{"compound": "gas-phase protolysis SiH(N(CH3)2)3 + CH3OH → Si(N(CH3)2)3(OCH3) + H2", "method": "transition-state theory with Eckart tunneling on r2SCAN-D4//ωB97X-D3(BJ)", "remark": "the same calculation in ωB97M-V missed its lab check on rates", "log10 of the rate constant in cm³ molecule⁻¹ s⁻¹ (100 °C, high-pressure limit)": -31.3, "log10 of the rate constant in cm³ molecule⁻¹ s⁻¹ (200 °C, high-pressure limit)": -27.9, "log10 of the rate constant in cm³ molecule⁻¹ s⁻¹ (300 °C, high-pressure limit)": -25.6, "log10 of the rate constant in cm³ molecule⁻¹ s⁻¹ (400 °C, high-pressure limit)": -24.0}
{"compound": "gaseous HfI", "system": "name: hafnium monoiodide", "method": "binary-encounter-Bethe (BEB) theory on G0W0 levels//ωB97X-D3(BJ)", "remark": "not checked against measurements", "total electron-impact ionization cross section at 50 eV [Å²]": 12.6, "total electron-impact ionization cross section at 70 eV [Å²]": 12.0, "total electron-impact ionization cross section at 100 eV [Å²]": 10.8, "total electron-impact ionization cross section at 200 eV [Å²]": 7.76, "total electron-impact ionization cross section at 500 eV [Å²]": 4.25, "total electron-impact ionization cross section at 1000 eV [Å²]": 2.50}
{"compound": "gas-phase dissociative electron attachment e⁻ + La(NEtMe)2(OH) → La(NEtMe)2 + OH⁻", "method": "PBE0-D3(BJ)//ωB97X-D3(BJ)", "remark": "not checked against measurements", "thermochemical threshold energy at 0 K [eV]": 3.48}
{"compound": "zinc-blende GaAs", "space_group": "F-43m", "system": "As on Ga's site next to C on As's site, charge +1", "method": "r²SCAN", "remark": "such values missed their lab check; one k-point can split like atoms by about 0.3 eV", "initial-state As 3d binding-energy shift from the perfect crystal (one atom 1.0 Å from the defect's centre) [eV]": 2.45, "initial-state As 3d binding-energy shift from the perfect crystal (mean over 3 atoms 3.1 Å from the defect's centre) [eV]": 0.93, "initial-state As 3d binding-energy shift from the perfect crystal (mean over 6 atoms 4.1 Å from the defect's centre) [eV]": 0.15, "initial-state As 3d binding-energy shift from the perfect crystal (mean over 2 atoms 4.8 Å from the defect's centre) [eV]": 0.12}
{"compound": "bilayer of GaSe-type GaInS2 (S-In-Ga-S from the bottom) on SnS2 sliding from AbC AbbA to AbC BccB stacking", "system": "sites lettered from the bottom, anions in capitals, strained to a common lattice", "method": "rev-vdW-DF2", "remark": "not checked against measurements", "lattice constant [Å]": 3.705, "change in the electrostatic potential step (vacuum above minus below) [mV]": -3.8, "switchable 2D polarization (half the magnitude of the change in the vertical dipole per area) [pC/m]": 0.017, "peak interlayer shear stress (out of AbC AbbA stacking) [MPa]": 341}
{"compound": "180° wall with an (100) wall plane in the polar o-phase (Pca2_1) of HfO2", "system": "with the tetragonal pattern kept and the polar layers shifted by half a cell, strained across the polar axis by 0% along a and -1.5% along b", "method": "r2SCAN+rVV10", "remark": "not checked against measurements; the functionals may have ended in unlike forms of the wall", "wall energy [mJ/m²]": 525}
{"compound": "(CH3)2NNH2(ads) on Ir(111) (1.9 CH3C5H4/nm² preadsorbed)", "system": "1.61 nm² cell", "method": "rev-vdW-DF2", "remark": "this method missed its lab check on clean surfaces", "adsorption energy (negative if bound) [eV]": -1.33}
{"compound": "pristine (0001) facet of β-phase Si3N4", "system": "O atom (bonded to C, and to Si of the surface) of intact adsorbed HCOOH, coverage 0.67 per nm²", "method": "r2SCAN+rVV10", "remark": "the surface is metastable, as it has a lower form; at best metastable, as a reacted form is lower", "bond length O-C [Å]": 1.38, "bond length O-Si (to the surface) [Å]": 1.65, "height above the adsorbate-free surface's top heavy atom [Å]": 1.0}
{"compound": "Rh(cyclo[C(CHCH3)CHCHCHCH])(cod) adsorbed on Rh(211)", "system": "cod: 1,5-cyclooctadiene", "method": "rev-vdW-DF2", "remark": "a bond is so stretched that an adsorbate may be little more than its pieces; an adsorbate's ring lies on the surface, and has nearly left its metal; some starts fell apart, so it may be short-lived", "shortest bond from adsorbate Rh to surface Rh [Å]": 2.56, "shortest bond from adsorbate C to surface Rh [Å]": 2.13, "longest C-C bond length within the adsorbate [Å]": 1.55, "Rh-H bond length within the adsorbate [Å]": 1.98, "Rh-C bond length within the adsorbate [Å]": 2.11}
{"compound": "amorphous SiO2 slab with 2.1 –OSiMe3/nm² and 2.1 OH/nm² on its surface", "system": "C atom (in C5H10O2; bonded to 3 H and C; one of 3 alike) of reacted tBuCOOH (turned into C6H13O2 (with CH3 from the slab, on Si)), coverage 0.69 per nm²", "method": "r2SCAN+rVV10", "remark": "one small patch, and a learned potential made the glass; the surface is metastable, as it has a lower form; other products may be lower", "bond length C-H [Å]": 1.09, "bond length C-C [Å]": 1.53, "height above the adsorbate-free surface's top heavy atom [Å]": 1.9}
{"compound": "clean rutile GeO2(110) surface", "system": "etch step *GeCl2 + HCl(g) → *GeCl2-Cl + H (on 1 O) (HCl splitting its H-Cl bond; once the site has reacted with 2 HCl), 1.07 nm² cell", "method": "r2SCAN+rVV10", "remark": "sensitive to the slab's thickness", "calculated gap of the thin slab with its surface states (before the step) [eV]": 2.19, "calculated gap of the thin slab with its surface states (at the transition state) [eV]": 2.13}
{"compound": "single gallium adatom supported on monolayer HfS2 in the 1T phase", "method": "GGA-PBEsol", "remark": "the same calculation in r2SCAN+rVV10 missed its lab check on metal adatoms", "adsorption energy from the free atom (negative if bound) [eV]": -2.626}
{"compound": "the reaction AlH3(N(CH3)3)* → AlH2(N(CH3)3)* + H* on Mo(110) precovered with 2.3 (Cp) per nm²", "system": "1.75 nm² cell", "method": "RPBE//rev-vdW-DF2", "remark": "it may split as it lands", "activation barrier from the adsorbed reactant [eV]": 0.15}
{"compound": "cleavage of the Sc–N bond by H3PO4 in water for the Sc(OH)F(H2O)-NHSc(OH)2(H2O) cluster model of ScN", "system": "3 further explicit waters, etchant at 1 mol/L, a path on which the metal first binds the new group", "method": "PBE0-D3(BJ)/SMD//B3LYP-D4", "remark": "this method missed its lab check; the metal has fewer neighbors than in many solids, so may react far more easily than its film; the metal may hold too few waters; ωB97M-V's barriers on metals are below measured ones; forms with a further bridge, which can be much lower, were left out", "Gibbs energy barrier at 25 °C (largest rise from the reactants or any minimum reached first, even off the path) [kJ/mol]": 50.6, "log10 of the Eyring rate per bond in s⁻¹ (25 °C, 1 mol/L of etchant)": 3.9}
{"compound": "a 5-atom Nb cluster on graphene", "system": "unreacted with the surface", "method": "r2SCAN+rVV10", "remark": "this method missed its lab check; the program warned about an electronic state", "energy of the heaped or upright form less the flat-lying form [eV]": -1.53}
{"compound": "α-gallium nitride", "system": "Fe_Ga-Be_i pair, charge +2, Cs symmetry, local vibrational mode: the 3rd highest of 5, in a phonon gap", "method": "PBEsol at r2SCAN's lattice", "remark": "its lab check passed, but had no case like this", "harmonic wavenumber [cm-1]": 467}
{"compound": "amorphous In-Ga-Zn-O (In:Ga:Zn = 3:2:1)", "system": "O atom (bonded to 2 In and 1 Ga at 1.86 to 2.10 Å), defect-free, quenched sample 5", "method": "r2SCAN with semicore states", "remark": "such values missed their lab check; a learned potential made the glass", "quadrupole coupling C_Q of ¹⁷O [MHz]": 5.31}
{"compound": "amorphous In-Ga-Zn-O (In:Ga:Zn = 1:2:1)", "system": "nearest metal to an H on metal at an O vacancy holding two H (charge +2)", "method": "r2SCAN ΔSCF", "remark": "not checked against measurements; a learned potential made the glass; without the cell's charged background, about 0.2 eV higher per unit of positive charge; some sites include a lasting rearrangement of the glass", "core-level Ga 2p binding-energy shift (relative to its element's mean in the defect-free film, mean over 4 sites where that is Ga) [eV]": 0.04, "core-level Ga 2p binding-energy shift (relative to its element's mean in the defect-free film, lowest of 4 sites where that is Ga) [eV]": -0.20, "core-level Ga 2p binding-energy shift (relative to its element's mean in the defect-free film, highest of 4 sites where that is Ga) [eV]": 0.18}
{"compound": "amorphous Ga-Zn oxide (Ga:Zn = 1:5)", "system": "O atom (bonded to 4 Zn; 3.17 Å from the defect) at an O vacancy (charge 0; the missing O was bonded to 4 Zn; nearest metals Zn at 1.6 Å, Zn at 1.7 Å, Zn at 1.7 Å, Zn at 2.0 Å and Zn at 3.1 Å)", "method": "r²SCAN", "remark": "such values missed their lab check; a learned potential made the glass", "quadrupole coupling C_Q of ¹⁷O [MHz]": -2.27, "field-gradient asymmetry η": 0.71}
{"compound": "cubic yttrium oxide", "space_group": "Ia-3", "system": "Mn_i", "method": "HSE", "remark": "a lower state may be missing; less sure for a partly filled d or f shell; the host's gap may be too narrow; this method missed its lab check", "transition level above valence band (+4/+3) [eV]": 1.08, "transition level below conduction band (+4/+3) [eV]": 4.57, "transition level above valence band (+3/+2) [eV]": 1.75, "transition level below conduction band (+3/+2) [eV]": 3.90, "transition level above valence band (+2/+1) [eV]": 4.21, "transition level below conduction band (+2/+1) [eV]": 1.45}
{"compound": "cubic boron nitride (BN)", "space_group": "F-43m", "system": "C_N-Mg_B pair, in its lowest form at each charge", "method": "HSE", "remark": "not checked against measurements", "relaxation volume (charge -1, Fermi level at the valence band top) [Å³]": 11.7, "relaxation volume (charge -1, Fermi level at the conduction band bottom) [Å³]": 11.1, "slope of the formation energy with tensile biaxial strain in the (001) plane (charge -1, Fermi level at the valence band top) [meV/%]": -459, "slope of the formation energy with tensile strain under uniaxial stress along [110] (charge -1, Fermi level at the valence band top, minimum over orientations) [meV/%]": -257, "slope of the formation energy with tensile strain under uniaxial stress along [110] (charge -1, Fermi level at the valence band top, maximum over orientations) [meV/%]": -206}
{"compound": "cubic aluminum (Al)", "space_group": "Fm-3m", "system": "migration of the I interstitial, at rest I takes a site of Al and pushes that atom out, under 1 bar of I2, as if the solution stayed dilute and no compound formed", "method": "r2SCAN + harmonic transition-state theory", "remark": "not checked against measurements; the small cell strains the interstitial, raising its energy; the small cell strains the saddle, raising its energy; one saddle of the network is mostly a move of host atoms, with an assumed prefactor; a lower path may have been missed; reaching this path from the most stable site may cost more", "log10 of the permeability in atoms/(m s) (100 °C)": -84.0, "log10 of the permeability in atoms/(m s) (400 °C)": -38.8, "log10 of the permeability in atoms/(m s) (800 °C)": -17.8}
{"compound": "1L WSe2 covered by amorphous HfO2", "system": "O atom (bonded to 1 Hf at 1.78 Å; 0.0 Å from the defect's centre; 1.0 Å into the amorphous HfO2 from the interface) at an O dangling bond (backed by one Hf) (charge -1; 1.0 Å into the amorphous HfO2 from the interface) in a stack", "method": "PBEsol ΔSCF on HSE06+D3(BJ) geometries", "remark": "atoms' shifts narrowly missed their lab check; one small model of the interface", "core-level O 1s binding-energy shift (relative to the same atom without the defect) [eV]": -2.44, "initial-state part of the O 1s shift (relative to the same atom without the defect) [eV]": -1.59, "final-state (screening) part of the O 1s shift (relative to the same atom without the defect) [eV]": -0.85}
{"compound": "rhombohedral bismuth (Bi)", "space_group": "R-3m", "system": "(11-20) cleavage, A7 structure, cut between atomic planes 2.27 Å apart", "method": "r²SCAN", "remark": "not checked against measurements", "rigid work of separation (both faces together, unrelaxed) [J/m²]": 1.31, "peak traction (in rigid separation) [GPa]": 7.92, "opening at the peak traction [Å]": 0.72, "rigid work of separation per broken bond [eV]": 0.66}
{"compound": "Pd2Si", "space_group": "P-62m", "system": "C trapped at a vacancy of Si, the lowest of the inequivalent Si sites", "method": "PBEsol on rescaled r2SCAN geometries", "remark": "not checked against measurements", "log10 of the vacancies per host atom needed to trap half of the C (100 °C)": -15.3, "log10 of the vacancies per host atom needed to trap half of the C (400 °C)": -9.1, "log10 of the vacancies per host atom needed to trap half of the C (800 °C)": -6.3}
{"compound": "the reaction Al(CH3CH(CH2)CH3)2I* → Al(CH3CH(CH2)CH3)2* + I* on Al-terminated D023-ZrAl3(110)", "method": "rev-vdW-DF2", "remark": "this method puts whole depositions too far uphill", "reaction energy (each species adsorbed separately) [eV]": -0.38}
{"compound": "intermediate in the aqueous oxidation of the Si-H bond of Si(SiH3)F2-H (a cluster model of silicon) by ClO⁻", "system": "3 further explicit waters, etchant at 1 mol/L, multistep oxidation; at this point: adduct", "method": "ωB97M-V/SMD//B3LYP-D4", "Si-H Wiberg bond order (bond to the leaving group)": 0.86, "intrinsic atomic orbital charge on the central Si [e]": 1.32, "intrinsic atomic orbital charge on the leaving H [e]": -0.22, "Si-O Wiberg bond order (new bond)": 0.50}
{"compound": "antipolar orthorhombic (Pbca) ZrO2 with La on 6.25% of the cation sites and compensating vacancies on 1.56% of the O sites", "system": "clamped to the polar phase's (111) plane at -3% biaxial strain, in its own lowest orientation, one quasi-random Zr30La2O63 cell", "method": "HSE06 on r2SCAN+rVV10 geometries", "remark": "not checked against measurements", "calculated band gap (counting any defect levels) [eV]": 4.80}
{"compound": "the reaction SiBr3N(CH3)2* → SiBr2N(CH3)2* + Br* on Si-terminated HfSi(210) (axes b < c < a)", "method": "optB88-vdW//rev-vdW-DF2", "remark": "the same calculation in rev-vdW-DF2 missed its lab check; the saddle is mainly another motion than the bond's breaking", "activation barrier from the adsorbed reactant [eV]": 0.16, "energy of the transition state relative to the gas-phase reactant [eV]": -1.07}
{"compound": "wurtzite aluminum nitride", "space_group": "P6_3mc", "system": "S_N-V_N pair, charge -1, spin 1/2, about C1 symmetry, nucleus: N with 4 Al at 1.84 to 1.93 Å, 4.37 Å from the atom with the most spin", "method": "r2SCAN on HSE06 geometries", "remark": "in a test radical the isotropic part was over 25% off the all-electron value", "isotropic ¹⁴N hyperfine coupling a [MHz]": 19.6, "axial ¹⁴N hyperfine coupling b (A∥ = a + 2b) [MHz]": 1.65}
{"compound": "Sb_2O≡Ga• centre near the interface of Al2O3 on Ga-terminated GaSb(001)", "system": "0.2 Å into the GaSb from interface 1, the upper cation-terminated (001) face of GaSb against Al2O3, total charge 0, reaction: Ga• + H2O → Ga-OH + H", "method": "HISS", "remark": "one path at one site in one model; the released atom ends up bonded, not free; the reactants have a lower arrangement; the products have a lower arrangement; not checked against measurements", "reaction energy (final less initial state) [eV]": -0.53}
{"compound": "rhombohedral InGaZnO4 (R3m) with Tl substituting for 11.1% of the Zn (1.4×10²¹ dopants per cm³)", "system": "crystal with Ga and Zn in separate layers, periodic array of neutral dopants, at the undoped r2SCAN lattice, no spin-orbit coupling", "method": "LAK on r2SCAN geometries", "remark": "the same calculation in HSE06 missed its lab check", "calculated change in the band gap (undoped host with as many electrons in jellium) [eV]": 0.017, "rise of the absorption edge (undoped host with as many electrons in jellium) [eV]": 1.343, "optical effective mass (undoped host with as many electrons in jellium) [m_e]": 0.465, "unscreened plasma energy (undoped host with as many electrons in jellium) [eV]": 2.01}